Simulation summary

3-atom Mg cluster on α-cristobalite SiO2(101) at 4.9 F nm⁻², lowest-energy flat-lying configuration by r2SCAN+rVV10 (remark: the flat form isn't level) → minimum intra-cluster Mg-Mg bond length 3.20 Å, min. distance to a surface fluorine atom 3.52 Å, net atomic charge summed over the cluster, Bader method 0.15 e, total Hirshfeld spin moment of the cluster 0.0 Bohr magnetons, binding energy of the cluster to the surface, relative to the free cluster in the same frozen geometry (positive if bound) 0.30 eV
a 2-atom Mg cluster on bare WC(0001), ending in W, lowest flat-lying form by r2SCAN+rVV10 → minimum intra-cluster Mg-Mg bond length 3.01 Å, min. distance to a surface tungsten atom 2.75 Å, net atomic charge summed over the cluster, Bader method 2.20 e, total Hirshfeld spin moment of the cluster 0.0 Bohr magnetons, binding energy of the cluster to the surface, relative to the free cluster in the same frozen geometry (positive if bound) 4.10 eV
3-atom Mg cluster on TiN(111) capped by 1 ML NH occupying the N sites of the following layer, lowest-energy flat-lying configuration by r2SCAN+rVV10 (remark: an idealized termination) → minimum intra-cluster Mg-Mg bond length 2.99 Å, min. distance to a surface nitrogen atom 2.07 Å, total Hirshfeld spin moment of the cluster 0.0 Bohr magnetons, binding energy of the cluster to the surface, relative to the free cluster in the same frozen geometry (positive if bound) 4.63 eV
Mg_5 on Ru(0001) with every fcc hollow filled by H, lowest-energy 3D or upright configuration by r2SCAN+rVV10 → minimum intra-cluster Mg-Mg bond length 2.80 Å, min. distance to a surface hydrogen atom 1.94 Å, total Hirshfeld spin moment of the cluster 0.0 Bohr magnetons, binding energy of the cluster to the surface, relative to the free cluster in the same frozen geometry (positive if bound) 6.89 eV